Within HSE06 (partly with r2SCAN force constants) + T-matrix and Boltzmann transport, a substitutional gallium impurity at the zirconium site (Ga_Zr) in monoclinic O2Zr (q = -1, defect density 1×10²⁰ cm⁻³, without phonon-carrier scattering, orientational average) (remark: the same calculation in r2SCAN missed its lab check on dopants that give free carriers; the defect's scattering is probably a little low; the host's anharmonic force constants fit less well than usual) is found to have a lattice thermal conductivity κL at room temperature including only the force-constant perturbation of the defect of 9.30 W/(m·K). the gas-phase dissociative electron attachment e⁻ + n-C3F7OCH3 → CF3CF2CF2OCH2 + H⁻ (parent molecule: heptafluoropropyl methyl ether) was studied in PBE0-D3(BJ)//ωB97X-D3(BJ) (remark: not checked against measurements), where its thermodynamic threshold (T = 0 K) equals 3.54 eV. the isolated neutral Fe–Co diatomic system (lowest-lying state found, central collision (b = 0), energy in the centre-of-mass frame) was studied in scalar-relativistic PBE0 (remark: not checked against measurements), where its r_min(E = 1 eV) equals 1.684 angstrom, its r_min(E = 3 eV) equals 1.557 angstrom, its r_min(E = 10 eV) equals 1.344 angstrom, its r_min(E = 30 eV) equals 1.127 angstrom, its r_min(E = 100 eV) equals 0.907 angstrom and its r_min(E = 300 eV) equals 0.707 angstrom. a missing O atom near the SiO2-on-Si3N4 interface (within a-SiO2, 0.4 Å beyond interface 1, first shell of 2 Si) was studied in HSE06 hybrid DFT (remark: one site in one model; one charge is only metastable; not converged with the cell's size; this method missed its lab check; includes rebonding), where its ΔQ (+2/0) equals 12.5 amu^½ Å. Antisite silicon on the tantalum sublattice (Si_Ta) in tantalum silicide Ta2Si (space group I4/mcm) was studied in RPBE + dilute-defect thermodynamics (remark: not checked against measurements), where its apparent defect formation energy at 300 °C, stoichiometric composition equals 2.42 eV, its effective formation energy at 300 °C with 0.2 at.% excess Si equals 0.00 eV and its effective formation energy at 300 °C with 0.2 at.% excess Ta equals 5.75 eV. Within r2SCAN+rVV10, the reaction Si-C + CH3OH → Si-OCH3 + H-C of one molecule with one Si-C bond in Si36N22C28H54 model of a-SiCN:H at 39 at% H (TS geometry, one site chosen for a low TS energy (before reaction: bond length 1.96 Å, Si under attack bound to 1 N and 3 C, departing C bound to 1 H and 3 Si at 102°, 111° and 121° from the bond)) (remark: the glass is a bond-switching model) is found to have an imaginary-mode wavenumber with the rest of the host held rigid of 121 cm^-1, an interatomic distance from the attacked Si center to the leaving-group C of 2.58 angstrom, a Si···O separation of the attacked centre and the guest molecule's O of 1.86 angstrom, a r(O_mol···H_transferred) of 1.00 angstrom and an internuclear distance r from the migrating H to the leaving-group C of 1.82 angstrom. gaseous InEt(hmds) (name: (bis(trimethylsilyl)amido)(ethyl)indium) was studied in binary-encounter-Bethe (BEB) theory on Hartree-Fock orbitals with an ωB97M-V threshold (remark: not checked against measurements), where its peak total electron-impact ionisation cross-section equals 34.9 Å² and its electron energy at the peak of the ionisation cross section equals 72 eV. Within RPBE, O at the coincidence interface of Ir(111) with Ta-terminated WC-type TaN(0001) (one solute atom per 1.02 nm², matched at 16:13 surface cells, rotated by 13.9°, TaN strained by 2.7% and 2.7%) (remark: not checked against measurements; an idealized interface, with no sites tried inside the TaN) is found to have a solute segregation energy to the lowest-energy site from a substitutional site in bulk Ir (negative if bound) of -4.25 eV. Ta(HF)NF3 adsorbed on N-terminated ε-TaN(10-11) was studied in optB88-vdW//rev-vdW-DF2 (remark: the same calculation in rev-vdW-DF2 missed its lab check; some starts fell apart, so it may be short-lived), where its ΔEf [Ta(s), HF(g), NH3(g), H2(g) reference] equals -7.87 eV. The reaction O-SiMe2(NMe2)* + H → O-SiMe(NMe2)* + CH4 (ligand's removal by a hydrogen atom; following O-H* + SiMe2(NMe2)2 → O-SiMe2(NMe2)* + HNMe2; the grafted Si is bonded to one O of the surface) on α-cristobalite SiO2(101) terminated by 4.9 non-geminal single silanol groups per nm² (1.63 nm² simulation cell) was studied in RPBE//r2SCAN+rVV10 (remark: not checked against measurements), where its activation energy from the adsorbed state equals 1.00 eV, its ETS relative to separated reactants equals 1.05 eV, its reverse reaction barrier relative to the adsorbed product state equals 1.87 eV and its overall kinetic barrier for reaction and desorption (largest cumulative climb between any state and a later one) equals 1.05 eV. Within DFT (PBEsol), an individual molybdenum adatom on a two-monolayer pseudomorphic iridium film on Rh(111) (remark: the same calculation in r2SCAN+rVV10 missed its lab check on metal adatoms; the added element's arrangement is assumed) is found to have a ΔE_ads from the free atom (negative = exothermic) of -5.912 eV. SiHI on Si-terminated tetragonal WSi2(112) was studied in r2SCAN+rVV10//rev-vdW-DF2 (remark: the same calculation in rev-vdW-DF2 missed its lab check), where its ΔE_form with SiH4, HI and H2 gases as the energy reference equals -1.75 eV. Within r2SCAN+rVV10, Ga on free-standing graphene with a quadruple vacancy formed by removing one C and its three nearest neighbours (at the highest point of the minimum-energy path through the sheet) is found to have an absolute out-of-plane displacement from the sheet mid-plane of 0.23 angstrom, an electrons lost by Ga according to Bader charge analysis of 1.19 e, a closest Ga–C distance of 1.84 angstrom and an energy cost of deforming the sheet of 2.83 eV. Within PBE0-D3(BJ), the gas-phase reaction AlCpMe2 → AlCpMe + Me is found to have a d(Al-C) to the leaving ligand in the reactant of 1.971 angstrom, a total Mayer-Wiberg bond order to the leaving ligand of 0.79, a k_rel (relaxed force constant) of the bond undergoing dissociation of 212 N/m, a net Bader charge on the leaving group in the reactant of -0.76 e and a vertical electronic dissociation energy (unrelaxed fragments) of 368 kJ mol⁻¹. Within ωB97X-D3(BJ), the gas-phase ligand-exchange TS for TiI4 + Si2H6 → TiHI3 + SiH3SiH2I (on the singlet potential energy surface) is found to have an unsigned imaginary frequency νi of 201 cm^-1, a r(Ti–Si) for the extra bond linking the two reactants of 2.63 angstrom, a Ti-Si MBO (additional reactant–reactant bond) of 0.45, a r(Ti–H) for the extra bond linking the two reactants of 2.03 angstrom, a Ti-H MBO (additional reactant–reactant bond) of 0.23 and a Hirshfeld partial charge summed over the first reactant's atoms of -0.06 e. the gas-phase reaction Co(acac)(CO)2 → Co(CO)2 + acac (acac: acetylacetonato) was studied in CCSD(T)//PBE0-D3(BJ) (remark: not checked against measurements; a ground state's spin is unsure), where its bond dissociation enthalpy, ΔH_298 equals 354.2 kJ mol⁻¹.